At the PET-MAD-S 1.6+D3(BJ) (machine-learned potential) level, Sb2SSeI2 [Pmn21] shows a volume of 31.0 Å³ per atom.
According to PBE+D3(BJ), a sheet of SbGaSe2Te (two layers, parallel, Se over Te) has a lattice constant a of 3.918 Å, a mean distance to the nearest neighbour of 2.762 Å, a height between the outermost atoms of 16.83 Å and a spacing of the two layers' centres of 10.19 Å.
According to HSEsol, a sheet of SnO2 has a theoretical band gap of 4.18 eV.
According to PBEsol, rhombohedral Hg2Nb3Zr3 [R32] (1:1 superlattice) (remark: doubtful) has a density of states within about 0.4 eV of the Fermi level of 1.014 states/eV per atom.
At the PBE+D3 level, a freestanding sheet of BiSbSeTe2 (remark: doubtful: it includes the strain energy of another functional's geometry) shows a formation energy of -0.17 eV per atom.
At the PBE+D3(BJ) level, orthorhombic ordered RbLiSe0.5S0.5 [Pmm2] (3:3 superlattice) (remark: doubtful: it includes the strain energy of another functional's geometry) shows a formation energy of -1.28 eV per atom.
According to rSCAN, a freestanding sheet of MoS2 (double layer, interlayer rotation 180°, S at the Mo top site) has an ionization energy of 5.67 eV.
At the HSE06 level, a freestanding sheet of BP (two monolayers stacked with a 180° twist, boron above boron) shows an electron affinity of 4.61 eV.
At the PBEsol level, tetragonal Ru2NbTi [P4/mmm] shows a formation energy of -0.47 eV per atom.
At the LDA level, Ti2CuRuNi2Al2 [P4mm] (1 + 1 superlattice) shows a magnetic moment of 0.00 μB per atom.
At the LAK level, a freestanding sheet of WS2 (two monolayers stacked with a 180° twist, sulfur above sulfur) shows a theoretical band gap of 1.81 eV.
According to r2SCAN+D3(BJ), a freestanding sheet of TaS2 (bilayer, parallel stacking, S above subsurface S) has a work function of 5.13 eV.